Computed values

Y2Ir6B [Fm-3m], +1% biaxial strain in the (001) plane
functional: PBEsol
density of states within about 0.2 eV of the Fermi level: 0.462 states/eV per atom
energy relative to the unstrained cell: 3.794 meV/atom
mean in-plane stress, positive in tension: 3.946 GPa

B19 PtTi, [010] axis strained uniaxially by +1.5%
functional: r2SCAN
density of states within about 0.2 eV of the Fermi level: 0.920 states/eV per atom
mean Fermi velocity: 3.276 10⁵ m/s
energy relative to the unstrained cell: 3.438 meV/atom
uniaxial stress, positive in tension: 4.674 GPa